Computed values

intermetallic Ta5Mo4Ni (101) (P4/mmm), d_slab = 9.4 Å | r2SCAN+rVV10 | work function 3.7 eV
silver mercury tin sulfide Ag2HgSnS4 (Pmn21), Bi incorporated on the Sn sublattice (BiSn), substitution level 1/4 | PBEsol+D3(BJ) (remark: doubtful: it includes the strain energy of another functional's geometry) | substitution energy 1.5 eV
monazite-type CaSO4 (P21/c) | r2SCAN | formation energy -2.4 eV/atom; vs expt.: CaSO4 (anhydrite, Cmcm): formation enthalpy = -342.4 kcal/mol (298 K)
zinc metagermanate ilmenite, Pd incorporated on the Zn sublattice (PdZn), substitution level 1/8 | WC (remark: doubtful: it includes the strain energy of another functional's geometry) | substitution energy 3.6 eV
CsCl-type LaTl (Pm-3m), (110) surface, 13.9 Å film | r2SCAN | calculated band gap 0.0 eV
ScGe2Sb3Te8 (Cm), 2D slab, 1L | HSE12 | calculated band gap 0.3 eV
Pb3S2Br2 (C2/m) | HSE06 | formation energy -0.8 eV/atom
Ta2W (P-3m1), (0001) surface, 8.5 Å film | TM (remark: doubtful: it includes the strain energy of another functional's geometry) | surface energy 3.4 J/m2
BaCuPS4 (I-4), neutral P vacancy defect (VP), 28-atom simulation cell | r2SCAN | net spin moment of the cell 1 μB | largest spin moment on one atom 0.214 μB
cesium copper selenide CsCu5Se3 (Pmma), (100) face, d_slab = 5.0 Å | r2SCAN | ionization energy 4.0 eV
RuTlF6 (R-3) | PBEsol | largest spin moment on one atom 1.716 μB
intermetallic PdZn3 (100) (I4/mmm), d_slab = 5.7 Å | PBEsol | density of states within about 0.2 eV of the Fermi level 0.346 states/eV per atom
calcium indium nitride CaInN (P4/nmm), (100) face, d_slab = 10.9 Å | r2SCAN | mean distance to the nearest neighbour 2.157 Å | distance between the film's outermost nuclei 9.642 Å | shortest distance between two atoms 2.019 Å
Zn8S3Se5 (R3m), neutral Se vacancy (site 4 of 5), 48-atom cell, from the pure elements | MACE-MPA-0 (machine-learned potential) | formation energy 3.5 eV
niobium iron germanide NbFeGe (Pnma), (001) face, d_slab = 10.5 Å | HSE03 (remark: doubtful: it includes the strain energy of another functional's geometry) | surface energy -0.1 J/m2
CsRbTeSe (P3m1), neutral Te interstitial (Te_i), relative to the pure elements, supercell of 36 atoms | HSE06 (remark: doubtful: it includes the strain energy of another functional's geometry) | formation energy 1.2 eV
intermetallic Ti6VRh5 (C2/m), Cu incorporated on the Rh sublattice (Cu_Rh) (next to 4 Rh, 8 Ti and 2 V), substitution level 1/15 | r2SCAN+rVV10 | density of states within about 0.4 eV of the Fermi level 0.785 states/eV per atom
zircon-type bismuth vanadate, S incorporated on the O sublattice (S_O), substitution level 1/24 | HSE06 | calculated widest gap near the Fermi level 3.591 eV | calculated gap between filled and empty levels 3.591 eV
calcium aluminum nitride Ca4Al2N (I41/amd) | TM (remark: doubtful: it includes the strain energy of another functional's geometry) | formation energy -0.5 eV/atom
intermetallic CoNi2Al4 (100) (C2/m), d_slab = 8.7 Å | PBEsol | density of states within about 0.2 eV of the Fermi level 0.383 states/eV per atom
TiRh8 (I4/mmm), (110) surface, 5.7 Å film | r2SCAN | density of states within about 0.2 eV of the Fermi level 1.392 states/eV per atom
intermetallic MoNi2Zn, slab cut parallel to the (110) plane, approx. thickness 7 Å, W instead of the outermost Mo | HSE06 | work function 4.4 eV
intermetallic TiNi2Ga (110) (P4/mmm), d_slab = 8.5 Å | HSE06 | work function 4.3 eV
intermetallic Y2FeGa6 (111) (Fm-3m), d_slab = 4.9 Å | PBEsol+DMFT | largest lasting moment of a d shell in the paramagnet 1.650 μB | largest instantaneous moment of a d shell 2.202 μB
orthorhombic Pt3Si | r2SCAN+SOC | density of states within about 0.4 eV of the Fermi level 0.297 states/eV per atom
Co3Zn (P-6m2), neutral Zn vacancy, 36-atom cell, Zn-rich | PBEsol (remark: doubtful) | formation energy 1.2 eV
intermetallic MgTiPd14 (P4/mmm), neutral Mg-on-Pd antisite defect (MgPd) (site 2 of 5), relative to the pure elements, supercell of 32 atoms | TM (remark: doubtful: it includes the strain energy of another functional's geometry) | formation energy -1.7 eV
Mg3Pb3P2TeO14 (P321) | mTASK | calculated widest gap near the Fermi level 5.655 eV | calculated gap between filled and empty levels 5.655 eV; vs expt.: band gap = 4.96 eV (trigonal)
intermetallic VCr5 (010) (Cmmm), d_slab = 18.0 Å | PBEsol | surface energy 3.6 J/m2
ZrTiN (Pmmn), (010) surface, 10.3 Å film | HISS | calculated band gap 0.0 eV
intermetallic Ca2In (010) (Pnma), d_slab = 8.0 Å | PBEsol | surface energy 0.7 J/m2
Zr5S8 (R-3m), Te substituting for S (4-fold site), 1 in 32 | SevenNet-0 (machine-learned potential) | substitution energy 1.3 eV